Computed values

harmonic transition-state theory on RPBE//rev-vdW-DF2 run on Si-precovered Mo(321) (16.2 × 10¹⁴ Si cm⁻²): H2* → 2 H*, surface cell area 1.11 nm² finished: log10 of the rate constant of the forward reaction in s⁻¹ at 200 °C = 2.3, log10 of the rate constant of the forward reaction in s⁻¹ at 300 °C = 3.5, log10 of the rate constant of the forward reaction in s⁻¹ at 400 °C = 4.4, log10(k_rev/s⁻¹) at 300 °C, per site at unit coverages = 5.1, log10 of the reaction probability per incident gas molecule at 300 °C = -9.0
harmonic transition-state theory on optB88-vdW//rev-vdW-DF2 run on conversion of adsorbed CH2C(CH)O and adsorbed oxygen into adsorbed CH2C(C)O and adsorbed OH on Rh(111) (remark: the same calculation in rev-vdW-DF2 missed its lab check on barriers) finished: log₁₀(k1/s⁻¹), forward step, per site with θ = 1 for each adsorbed reactant, T = 200 °C = -0.1, log₁₀(k1/s⁻¹), forward step, per site with θ = 1 for each adsorbed reactant, T = 300 °C = 2.2, log₁₀(k1/s⁻¹), forward step, per site with θ = 1 for each adsorbed reactant, T = 400 °C = 3.9, log10(k_rev/s⁻¹) at 300 °C, per site at unit coverages = 4.0
harmonic transition-state theory on rev-vdW-DF2 run on the reaction IrCl(CO)3* → Ir(CO)3* + Cl* on Ir(111) (remark: this method missed its lab check on barriers; it probably has a faster way to split) finished: log10 of the rate constant of the forward reaction in s⁻¹ at 200 °C = 11.3, log10 of the rate constant of the forward reaction in s⁻¹ at 300 °C = 11.5, log10 of the rate constant of the forward reaction in s⁻¹ at 400 °C = 11.7, log10(k_rev/s⁻¹) at 300 °C, per site at unit coverages = 9.4, log10 of the reaction probability per incident gas molecule at 300 °C = 0.0
harmonic transition-state theory on optB88-vdW//rev-vdW-DF2 run on the reaction CCHC* → CHC* + C* on Ru(10-11) (remark: the same calculation in rev-vdW-DF2 missed its lab check on barriers) finished: log10 of the rate constant of the forward reaction in s⁻¹ at 200 °C = 10.0, log10 of the rate constant of the forward reaction in s⁻¹ at 300 °C = 10.6, log10 of the rate constant of the forward reaction in s⁻¹ at 400 °C = 11.0, log10(k_rev/s⁻¹) at 300 °C, per site at unit coverages = 3.2